Within r²SCAN, InZnPdLi in F-43m, #216 is found to have a phonon-limited resistivity at 300 K along the most conductive direction (r2SCAN) of 6.99 micro-ohm cm, a ratio of the largest to the smallest principal resistivity calculated with r2SCAN of 1, a phonon-limited resistivity at 77 K from the Ziman formula (r2SCAN) of 1.37 micro-ohm cm, a temperature coefficient of the phonon-limited resistivity at 300 K in r2SCAN of 0.353 % per K, a Drude momentum relaxation time at T = 300 K calculated with r²SCAN of 10.3 fs and a Drude plasma frequency calculated with r2SCAN of 8.23 eV.
Within PBE, La2YbRh2 in Cmmm is found to have a magnetic moment of 0.0 μB/atom.
Within PBEsol, In4SiP in P-3m1, #164 is found to have a formation energy from the elements of 0.0 eV atom⁻¹.
Within r2SCAN+rVV10, SnCaSr in P4/nmm, #129 is found to have a formation energy from the elements of -0.8 eV atom⁻¹.